| compound | method | remark | electron barrier [eV] | hole barrier [eV] |
|---|---|---|---|---|
| CaSi/InGaP2 (001) | r²SCAN with HSE06 band edges | this method failed a lab check: a barrier's change between two contacts on one III–V crystal; this method failed a lab check: a barrier's change between two nitrides or other such compounds on Si or Ge | 0.36 | 1.37 |